Computed values

1. Cu<sub>15</sub>SiZn<sub>4</sub> (P4/mmm): r2SCAN atomic volume 11.8 Å³ per atom
2. CeRhSi<sub>3</sub> (I4mm): r2SCAN C11 201 GPa, C12 73.4 GPa, C13 79.8 GPa, C33 218 GPa, C44 65.8 GPa, C66 63.1 GPa
3. Li<sub>7</sub>O<sub>12</sub>Ti<sub>5</sub> (P1): r2SCAN+U ΔE<sub>f</sub> -2.86 eV per atom
4. Cr<sub>3</sub>NiP<sub>4</sub> (Pm): r2SCAN shear modulus 105 GPa, elastic modulus (E) 239 GPa, ν 0.14, crystal density 5.55 g/cm3, bulk modulus (K) 105 GPa, universal anisotropy factor A<sub>U</sub> 0.47
5. Y4RuBi (C2/c): r2SCAN number of electrons in occupied 4d states per Y atom 2.0, mean energy of the filled yttrium 4d states measured from the Fermi level -1.71 eV, number of electrons in occupied 4d states per Ru atom 7.4, mean energy of the filled ruthenium 4d states measured from the Fermi level -2.21 eV, number of electrons in occupied 6s states per Bi atom 1.6, mean energy of the filled bismuth 6s states measured from the Fermi level -11.31 eV
6. HfPd<sub>3</sub>Zn<sub>2</sub> (P-3m1): r2SCAN imaginary part of the interband dielectric function at 3 eV 9.6, imaginary part of the interband dielectric function at 5 eV 8.1
7. B<sub>4</sub>Hf<sub>2</sub>Mn<sub>5</sub> (Fmmm): r2SCAN magnitude of e²qQ/h at the B site 1.29 MHz, highest-frequency B NQR line 0.738 MHz
8. CaSn<sub>9</sub>Y<sub>2</sub> (P4/mmm), tin-119 Mössbauer spectra: r2SCAN mean isomer shift δ with respect to CaSnO<sub>3</sub> or SnO<sub>2</sub> 2.51 mm/s
9. C<sub>13</sub>H<sub>8</sub>Br<sub>2</sub>O (Ccc2): r2SCAN+rVV10 average partial charge on carbon by Bader partitioning 0.05 e, average partial charge on hydrogen by Bader partitioning 0.09 e, average partial charge on oxygen by Bader partitioning -1.18 e, average partial charge on bromine by Bader partitioning -0.07 e
10. As<sub>3</sub>Fe<sub>2</sub>Li<sub>3</sub>O<sub>12</sub> (P2<sub>1</sub>/c): r2SCAN+U shifted to the HSE06 gap refractive index at 589 nm for light polarized at 46° to a 1.85, RI at 589 nm (along b) 1.86, RI at 589 nm (11° from the c axis) 1.88
11. AgIn<sub>4</sub>Rh<sub>3</sub> (R-3m): r2SCAN σ<sub>abs</sub>/V for a small spherical nanoparticle in water at λ = 400–700 nm 23 μm²/μm³, σ<sub>abs</sub>/V for a small spherical nanoparticle in water at λ = 700–1350 nm 6.9 μm²/μm³
12. Cl<sub>6</sub>RbTl<sub>2</sub>V (R-3): r2SCAN+U+rVV10 shifted to the HSE06 gap n(0) 1.85, optical permittivity ε<sub>opt</sub> 3.41, 589 nm refractive index 1.89, optical birefringence (λ → ∞) 0.014, optical birefringence at 589 nm 0.022, Abbe no. 24
13. SrPb2As2 (R-3m): r2SCAN+rVV10 solar absorptance at zero transmittance 57 %, visible light transmission (VLT) through a 10 nm film 27 %, width of the hyperbolic frequency range 0.00 eV, ⟨ε<sub>2</sub>^inter⟩ (800–2500 nm) 3.2
14. As<sub>3</sub>GeHf<sub>4</sub> (P-3m1): r2SCAN average Bader volume per Hf atom 14.3 Å³, average Bader volume per Ge atom 24.9 Å³, average Bader volume per As atom 25.6 Å³
15. CuH<sub>10</sub>O<sub>16</sub>P<sub>4</sub> (P-1): r2SCAN+rVV10 theoretical direct gap E<sub>g</sub>^dir 2.01 eV
16. C<sub>6</sub>H<sub>18</sub>B<sub>10</sub>O<sub>2</sub> (P-1): r2SCAN+rVV10 C44 6.8 GPa, C55 6.3 GPa, C66 8.4 GPa, C14 0.4 GPa, C15 0.8 GPa, C16 -0.9 GPa